Computed values

- gaseous NiF(iPr-amd), name: (N,N'-diisopropylacetamidinato)fluoronickel: ωB97X-D3(BJ) nickel–fluorine distance 1.774 Å, minimum Ni–N distance between central atom and ligand 1.896 Å, max. central atom-ligand distance d(Ni-N) 2.036 Å, smallest F–Ni–N bond angle 122 degrees, largest fluorine–nickel–nitrogen bond angle 171 degrees, θ_N-Ni-N 67 degrees